Simulation summary

* Ga6Sb5N (P31m): PET-OMAD-S (machine-learned potential) cell volume per atom 25 Å^3/atom
* Cd2SnGeAs4 (I-4): PET-OMAD-S (machine-learned potential) cell volume per atom 26 Å^3/atom
* NiAlP (P4/nmm): PBEsol+DMFT largest lasting magnetic moment of any d shell in the paramagnetic regime 0.021 Bohr magnetons, max. instantaneous d moment 0.929 Bohr magnetons, quasiparticle mass renormalisation 1.087
* Mg2SrSb2 (I4/mmm): PET-OMAD-S (machine-learned potential) highest Γ-point phonon frequency of the simulation cell 303.5 cm⁻¹
* Cd5CaAs4 (P-3m1): PET-MAD-S 1.6 (machine-learned potential) lowest zone-centre optic mode frequency (negative when imaginary) 32.35 cm⁻¹
* TiCrNaS4 (Cm), under 2.5 GPa pressure: LAK largest atomic spin magnetic moment 2.930 Bohr magnetons
* Al5P2As3 (I-4m2), under biaxial strain of +2% in the (110) plane: DFT (LDA) calculated smallest valence-to-conduction band gap at the same k-point 1.445 eV
* CaAg3Si (I4mm): DFT-r2SCAN out-of-plane (c-axis) ρλ product 12.68 10⁻¹⁶ Ω m²
* Ga5P4As (I-4): DFT-r2SCAN lowest zone-centre optic mode frequency (negative when imaginary) 110.6 cm⁻¹, lattice thermal conductivity (κxx + κyy + κzz)/3 at 300 K 52.24 W/(m·K), lattice thermal conductivity perpendicular to the c axis at 300 K 51.58 W/(m·K), lattice thermal conductivity in the c direction at 300 K 53.56 W/(m·K), isotopically pure lattice thermal conductivity κ_pure at 300 K, averaged over x, y and z 54.63 W/(m·K)
* GaFeSi (F-43m): DFT-PBEsol lowest zone-centre optic mode frequency (negative when imaginary) 234.1 cm⁻¹
* AgCd2GaTe4 (I-42m), +1% biaxial strain in the (001) plane: DFT-HSE06 lattice strain Δd/d0 of the (001) planes -1.295 %
* BaMg2O3 (Immm), -1.5% biaxial strain in the (010) plane: MACE-MPA-0 (machine-learned potential) cell volume per atom 13 Å^3/atom
* Zn3SeTe2 (I-4m2): DFT-PBEsol (remark: doubtful) direction-averaged optical dielectric constant 8.772, lattice thermal conductivity (κxx + κyy + κzz)/3 at 300 K 11.58 W/(m·K), lattice thermal conductivity perpendicular to the c axis at 300 K 12.57 W/(m·K), isotopically pure lattice thermal conductivity κ_pure at 300 K, averaged over x, y and z 11.99 W/(m·K), directionally averaged long-wavelength refractive index 2.962
* CuPtCaGe2 (I-4m2): DFT-PBEsol average DOS within approximately ±0.2 eV of the Fermi level 0.463 states/eV per atom, VRH shear modulus G 29.60 GPa, E_VRH 80.71 GPa, C11 153.0 GPa, C12 47.69 GPa, C13 83.49 GPa
* Ga2InYN4 (I-4), biaxially strained by -3.6% in the (001) plane, cell otherwise fixed: DFT-PBEsol static dielectric constant κ 11
* SnIn3Au2 (P-4m2): DFT-r2SCAN unit-cell edge length a 4.658 Å, cell length c 6.647 Å, density ρ 9.866 g/cm^3, mean nearest-neighbour distance 2.859 Å